Simulation summary

Calculations on In2AlGaO6 (space group R3) with SevenNet-0 (machine-learned potential) yield a shear modulus (Hill average) of 67.84 GPa, a Young's modulus (Hill average) of 177.8 GPa, an elastic constant C11 of 296.8 GPa, an elastic constant C12 of 140.1 GPa, an elastic constant C13 of 89.20 GPa and an elastic constant C33 of 211.3 GPa.